- AlGa3N4 (space group P3m1, #156), neutral Ga-on-Al antisite defect, 32-atom host supercell: HSE06@PBE calculated widest DOS gap near the Fermi level EF 3.376 eV, calculated energy gap between occupied and unoccupied states 3.376 eV; vs measured: Al0.25Ga0.75N (alloy, amorphous): optical gap = 4.1 eV (film, from transmission cutoff near 300 nm, UV-visible transmission)